First-principles data

polar Pca2₁ phase of Hf0.5Zr0.5O2 with 3.12 cat.% Mg and compensating vacancies on 1.56% of O sites, (001) thin film under +2% epitaxial strain, equal biaxial, one Zr16Hf15MgO63 SQS supercell, single-domain, Cartesian 1 along the longest lattice vector of the polar cell, 3 along +P with fluorite as the zero of polarization by LDA (remark: not checked against measurements) -> elastic modulus C11 306 GPa, elastic modulus C22 369 GPa, elastic modulus C33 351 GPa, elastic modulus C23 115 GPa, elastic modulus C13 95 GPa, elastic modulus C12 102 GPa